First-principles data

Formula & Space group & Case & Method & Remark & Result \\
\hline
complex of one oxygen vacancy and 2 hydrogen atoms near the a-Al$_{2}$O$_{3}$/a-InGaZnO$_{4}$ interface & - & 5.1 Å into the amorphous Al2O3 from interface 1 & HSE06 & one site in one model; shallow levels aren't counted; the passivant doesn't stay bonded at the defect & equilibrium charge state for E$_{F}$ = E$_{VBM}$ of a-InGaZnO$_{4}$ 4 e; defect charge state with the Fermi level at the conduction band edge of amorphous InGaZnO$_{4}$ 2 e \\
bare CoSi2(111), ending in a Si-Co-Si trilayer & - & Cl atom (bonded to Si; one of 2 alike) of intact adsorbed SiCl2, coverage 0.91 per nm² & PBEsol ΔSCF on r²SCAN+rVV10 geometries & not checked against measurements & Cl 2p3/2 core-level shift (CLS) from Cl bound to Si in gas-phase SiCl$_{2}$ after conversion to the vacuum scale by adding the adsorbate-free surface's work function -1.96 eV \\
bare W(110) & - & MoF6 adsorbed on a full inhibitor layer of acetylacetone (enol) (bound by Hacac → C5H7O2* + ½ H2; 2.7 per nm²), 1.48 nm² cell & optB88-vdW//r²SCAN+rVV10 & not checked against measurements; it binds more strongly between the inhibitors; the adsorbed precursor is ionized, so this holds only at about one per cell & molecular adsorption energy (negative if bound) -1.37 eV \\
polar orthorhombic (Pca21) ZrO2 & - & (011) film at -2% biaxial strain, single domain, axis 1 the long one and 3 along the polarization as counted from fluorite & r²SCAN+rVV10 & not checked against measurements & piezoelectric coefficient e$_{33}$ -1.85 C m⁻²; piezoelectric coefficient e$_{31}$ -1.05 C m⁻²; piezoelectric coefficient e$_{32}$ -1.73 C m⁻²; piezoelectric coefficient e$_{15}$ -0.07 C m⁻²; piezoelectric coefficient e$_{24}$ 0.85 C m⁻² \\
Pt_6 on Ru(0001)-(2×2)-O (0.25 ML, hcp sites) & - & unreacted with the surface & RPBE & the same calculation in r2SCAN+rVV10 missed its lab check; a larger cell may hold a lower, longer shape; rests on an intact structure that is metastable against reacting with the surface & energy of the heaped or upright form less the flat-lying form 0.13 eV \\
fluorinated bixbyite In2O3(111), with 3.4 F per nm² & - & reaction In* + F* + H(Me2amd)(g) → In(Me2amd)* + HF(g) (Me2amd = N,N'-dimethylacetamidinate) at a top In atom (originally bonded to 3 O and 3 F), 1.78 nm² cell & r²SCAN+rVV10 & not checked against measurements; a state may be metastable & energy of reaction for ligand uptake 0.10 eV \\
gas-phase reaction MoO2Br2 + cyclo[NHSiH2NHSiH2] → MoO2(NHSiH2NHSiH2Br)Br & - & second reactant: a molecular model of a silazane ring of two Si; surface modeled: silicon nitride & r²SCAN-D4//ωB97X-D3(BJ) & not checked against measurements; a structure keeps a stray imaginary mode & activation enthalpy at 298 K relative to the separated reactants on the singlet surface -2.0 kJ/mol \\
cubic aluminum phosphide & - & Sn$_{\mathrm{P}}$, charge -1, no free-carrier scattering, 1e20 defects/cm³ & PBEsol (partly with r²SCAN force constants) + T-matrix and Boltzmann transport & the same calculation in r2SCAN missed its lab check on dopants that give free carriers & κ$_{lat}$ at 300 K with the defects modeled as pure mass disorder 40.2 W/m-K \\
free-standing monolayer GaS & - & - & HSE06 & - & calculated bandgap 3.24 eV \\
gaseous EtC≡CEt⁺ & - & doublet, cation of: 3-hexyne & ωB97X-D3(BJ) & - & Hirshfeld charge on each CH$_{3}$ group 0.12 e; Hirshfeld charge on each CH$_{2}$ group 0.22 e; Hirshfeld charge on each C atom that bears no H 0.15 e; Hirshfeld spin per CH$_{3}$ unit 0.01; minimum Hirshfeld spin population on a single CH$_{2}$ group 0.12; highest CH$_{2}$ group spin population (Hirshfeld) 0.13 \\
Sc_Al–V_N complex at the 180° (21-30) domain wall in wurtzite AlN & - & an IDB* with a kink every 2½ cells, whose step moves those kinks, charge +1, defect at (0.333, 0.667, 0) and (0.667, 0.333, 0) of the non-polar parent's cell, one defect per 82 Å² of wall & HSE06 on r²SCAN+rVV10 geometries & not checked against measurements; uncorrected for its images' field, which can attract the wall & defect–wall interaction energy, with attraction counted as positive 0.371 eV; energy difference between the two domains (absolute value) 0.000 eV \\
Al$_{0.25}$Ga$_{0.75}$N(0001) with an overlayer of Al$_{2}$O$_{3}$ & - & N atom (bonded to 1 Al at 1.83 Å and 3 Ga at 1.94 to 1.96 Å; 1.1 Å into the Al0.25Ga0.75N from the interface at the N face (000-1) of Al0.25Ga0.75N) in a stack & r²SCAN ΔSCF on HSE06 geometries & atoms' shifts narrowly missed their lab check; one small model of the interface; the glass has partly ordered & N 1s chemical shift from the average binding energy in the bulk-like region of the Al$_{0.25}$Ga$_{0.75}$N 0.00 eV \\
initially bare (0001) surface of α-Al$_{2}$O$_{3}$ after O → 2 Cl exchange at 0.7 O sites per nm² & - & 1.37 nm² cell & HSE06//r²SCAN+rVV10 & - & ΔV$_{vac}$ relative to the unmodified surface, referenced to the bulk-like potential in the slab interior 1.28 eV \\
the gas-phase dissociative ionization e⁻ + SnCl(NH2) → SnCl + NH2⁺ + 2 e⁻ & - & - & PBE0-D3(BJ)//ωB97X-D3(BJ) & not checked against measurements & 0 K thermochemical limit for the reaction 14.26 eV \\
amorphous Si$_{3}$N$_{4}$ surface with 4.3 NH$_{2}$ nm⁻² and 4.3 NH nm⁻² & - & reaction N-H* + Ru(EtCp)2 → N-Ru(EtCp)* + EtCpH (Ru(EtCp)2 = bis(ethylcyclopentadienyl)ruthenium) at a full inhibitor layer of 2,2,6,6-tetramethyl-3,5-heptanedione (enol) (bound by Hthd + NH2* → C11H19O2* + NH3; 1.7 per nm²), 1.16 nm² cell, gas at 10 Pa & transition-state theory on rev-vdW-DF2//r²SCAN+rVV10 & not checked against measurements; from a constrained structure, not a true saddle; its edge-sharing tetrahedra may be unusually reactive; one patch of a glass that a learned potential made; the final products' energy is unknown; the slab has a lower form; with estimated vibrations & log10 of the net rate per site in s⁻¹ at 150 °C, ignoring competing reactions -91.9; log10 of the net rate per site in s⁻¹ at 250 °C, ignoring competing reactions -74.6; log10 of the net rate per site in s⁻¹ at 350 °C, ignoring competing reactions -62.8 \\
amorphous HfO$_{2}$ with 6.7 OH/nm² & - & reaction O-H* + HfCp2Cl2 → O-Hf(C5H5)Cl2* + CpH (HfCp2Cl2 = dichlorobis(cyclopentadienyl)hafnium) at a full inhibitor layer of bis(dimethylamino)dimethylsilane (bound by SiMe2(NMe2)2 + H* → SiC4H12N* + C2H7N; 1.7 per nm²), 1.19 nm² cell & rev-vdW-DF2//r²SCAN+rVV10 & not checked against measurements; from a constrained structure, not a true saddle; one patch of a glass that a learned potential made & transition-state energy relative to the separated reactants 1.97 eV; reaction barrier from the adsorbed state 2.58 eV; change in transition-state energy on inhibition, inhibited minus uninhibited, most favourable site on each surface 2.39 eV \\
amorphous Ta2O5 with 4.7 OH per nm² & - & reaction Hf(NO3)4 → Hf(NO3)3* + NO3* (with one of the surface's OH pulled off it and onto the Hf), 1.27 nm² cell & ωB97M-V//r²SCAN+rVV10 & r2SCAN+rVV10 missed its lab check on barriers; one patch of a glass that a learned potential made; the slab has a lower form & reaction barrier from the adsorbed state 1.51 eV; transition-state energy relative to the separated reactants -1.09 eV \\
an isolated pair of neutral V and In atoms & - & lowest electronic state found, relative to the separate atoms & scalar-relativistic r²SCAN & not checked against measurements; r2SCAN's free V atom has a configuration that isn't the lowest in CCSD(T) & interaction energy at a separation of 1 Å 149.1 eV; interaction energy at a separation of 1.1 Å 100.2 eV; interaction energy at a separation of 1.2 Å 67.43 eV; interaction energy at a separation of 1.3 Å 44.81 eV; interaction energy at a separation of 1.4 Å 29.77 eV; interaction energy at a separation of 1.5 Å 19.82 eV \\
Ca-doped polar orthorhombic ZrO$_{2}$ (Pca2₁) with Ca on 3.12% of cation sites and charge-compensating vacancies on 1.56% of O sites & - & (001) film at -1% biaxial strain, one quasi-random Zr31CaO63 cell, single domain, axis 1 the long one and 3 along the polarization as counted from fluorite & r²SCAN+rVV10 & not checked against measurements & piezoelectric coefficient e$_{33}$ -1.19 C m⁻²; piezoelectric coefficient e$_{31}$ -0.87 C m⁻²; piezoelectric coefficient e$_{32}$ -1.89 C m⁻²; piezoelectric coefficient e$_{15}$ -0.10 C m⁻²; piezoelectric coefficient e$_{24}$ 0.74 C m⁻² \\
all-amorphous Al$_{2}$O$_{3}$-on-SiO$_{2}$ stack & - & O atom (bonded to 2 Si at 1.62 to 1.63 Å with an angle of 135°; 6.1 Å into the amorphous SiO2 from the interface) in a stack & HSE06 & one small model of the interface & IAO atomic charge of oxygen in the electronic ground state -0.92 e \\
clean Si0.75Ge0.25(001)-2×1 & - & band of the rock of SiH2 bonded to two Si (mixed with the wag of H bonded to two Si; motion of the slab's own bonds; the higher in wavenumber of 2 such; one mode per cell) at the reacting site after the step Si2H6(g) → Si2H5* + H* (at the two atoms of one dimer (bare Si and bare Si)), 2.4 nm² cell & r²SCAN+rVV10 & not checked against measurements; this method's intensities are noisy on Si and Ge, and weak ones by twofold or more; the product may have lower forms & IR intensity per cell from the dynamic dipole normal to the surface 1.9 km/mol \\
substitution of C$_{3}$H$_{4}$N$_{2}$ for H$_{2}$O in aqueous [Ru(H$_{2}$O)$_{6}$]²⁺ to form [Ru(C$_{3}$H$_{4}$N$_{2}$)(H$_{2}$O)$_{5}$]²⁺ & - & ligand, in any protonation state: pyrazole & ωB97M-V/C-PCM//B3LYP-D4 with no outer waters & the same calculation in ωB97M-V/SMD missed its lab check & log10 of the complex formation constant at 25 °C 8.2 \\
the gas-phase dissociative ionization e⁻ + ScH2(OH) → ScH2 + OH⁺ + 2 e⁻ & - & - & B2GP-PLYP-D3(BJ)//ωB97X-D3(BJ) & not checked against measurements & 0 K thermochemical limit for the reaction 18.61 eV \\
MgO & Fm-3m & C on Mg's site, charge +2, C relaxed off the site, no free-carrier scattering & PBEsol (partly with r²SCAN force constants) + T-matrix and Boltzmann transport & the same calculation in r2SCAN missed its lab check on dopants that give free carriers; the defect's scattering is probably a little low & defect concentration for a 10% reduction in lattice thermal conductivity at 300 K 1.7e+19 per cm³; defect concentration for a 50% reduction in lattice thermal conductivity at 300 K 2.3e+20 per cm³ \\
SiH$_{4}$ on clean Si(111)-(2×2) with adatoms and rest atoms & - & coverage 0.65 per nm², intact & rev-vdW-DF2//r²SCAN+rVV10 & the same calculation in r2SCAN+rVV10 missed its lab check & adsorbate binding energy E$_{b}$ (more negative = stronger binding) -0.27 eV \\
Si on C's site near the interface of SiO2 on 4H-SiC(11-20) & - & 6.8 Å into the 4H-SiC from interface 2, at a site bonded to 4 Si & HISS & one site in one model; one charge is only metastable; the same calculation in HSE06 missed its lab check & E$_{t}$ − E$_{v}$ (+2/+1), 4H-SiC -0.07 eV \\
clean Si(001)-2×1 with one Ga atom just underneath the site & - & reaction PH3(g) → PH2* + H* (dissociative adsorption) at the two atoms of one dimer (bare Si and bare Si), 2.36 nm² cell & r²SCAN+rVV10 & the adsorbed state is at another site & ZPE correction to the activation barrier, relative to the adsorbed state -0.09 eV; ΔZPE_ads before reaction 0.09 eV \\
clean (100) surface of TiN & - & reaction [C6H13S]* + Ru(tmm)(CO)3 → [C6H13S]Ru(tmm)(CO)2* + CO (Ru(tmm)(CO)3 = tricarbonyl(trimethylenemethane)ruthenium) at a full inhibitor layer of hexanethiol (bound by HexSH → C6H13S* + ½ H2; 5.6 per nm²), less one molecule per cell,, 1.78 nm² cell, gas at 10 Pa & transition-state theory on rev-vdW-DF2//r²SCAN+rVV10 & not checked against measurements; a higher saddle may lie on the way; an unconfirmed saddle; other bonds change too; with estimated vibrations & log10 of the back-reaction rate constant in s⁻¹ at 250 °C 6.4; log10 of the reactive sticking probability at 250 °C -33.5 \\
Cl substituting for Ru at the Σ9 (221)[1-10] symmetric tilt grain boundary in CsCl-type RuAl & - & 1.25 solute atoms per nm² & r²SCAN & - & minimum Cl–Al separation 2.37 Å; minimum Cl–Ru separation 2.38 Å; net Bader charge of the Cl solute atom -0.87 e; change in grain boundary normal expansion with respect to the clean boundary 0.11 Å \\
titanium disilicide & Fddd, #70 & interstitial oxygen diffusion & PBEsol on rescaled r²SCAN geometries & not checked against measurements; reaching this path from the most stable site may cost more & activation barrier for 3D migration neglecting zero-point vibrational energy 0.56 eV; 3D diffusion barrier with r2SCAN zero-point correction 0.53 eV \\
gaseous IrI4⁺ & - & singlet, cation of: iridium tetraiodide & ωB97X-D3(BJ) & - & zero-point energy 0.074 eV; harmonic wavenumber of the lowest-frequency vibration 37 cm⁻¹; highest normal-mode frequency (harmonic) 258 cm⁻¹ \\
Zn_Ta defect 0.8 Å beneath the Si-terminated (10-12) surface of TaSi$_{2}$ & - & Zn relaxes off the site & BEEF-vdW on rescaled rev-vdW-DF2 geometries & the same calculation in rev-vdW-DF2 missed its lab check on pure metals & substitution energy of Zn for Ta relative to bulk Zn and bulk Ta 1.57 eV; segregation energy relative to the equivalent site 4.2 Å below the surface (negative if this site is favored) -2.18 eV \\